Calculated properties

We ran PBEsol on rhombohedral LiAu4 in R-3m (-1% biaxial strain in the (0001) plane) and found that its density of states within about 0.2 eV of the Fermi level is 0.278 states/eV per atom.
We ran PBE on orthorhombic Al8EuLa in Cmmm and found that its density of states within about 0.2 eV of the Fermi level is 0.534 states/eV per atom, its spin polarisation near the Fermi level is 13.01 % and its largest spin moment on one atom is 6.539 μB.
When SnSiSb2 in P4/mmm is calculated with MACE-MPA-0 (machine-learned potential) (remark: without LO-TO splitting), the highest zone-center phonon frequency is 103 cm-1.
When CoNi4Si10 in Immm (+2.4% biaxial strain in the (001) plane) is calculated with GFN1-xTB (tight binding), the volume is 14.9 Å³/atom.
We ran PET-OMat-S (machine-learned potential) on orthorhombic NiCoGeSi in Pmm2 (remark: doubtful: it relaxed to a cell whose proportions differ from the given one's by over 8%) and found that its bulk modulus is 164 GPa.
We ran MACE-MPA-0 (machine-learned potential) on orthorhombic NiPdPtFe in Pmmm (+1% uniaxial strain along [010]) and found that its energy relative to the unstrained cell is 0.691 meV/atom and its uniaxial stress, positive in tension is 1.640 GPa.
We ran EAM (force field) on Co11Pd3 in P3m1 and found that its elastic constant C44 is 53.69 GPa, its Poisson's ratio (Hill average) is 0.356, its longitudinal speed of sound in a polycrystal is 5.185 km/s, its transverse speed of sound in a polycrystal is 2.453 km/s and its elastic Debye temperature is 358.2 K.
We ran PBE on hexagonal FeMnGe2 in P6/mmm and found that its calculated band gap is 0.00 eV.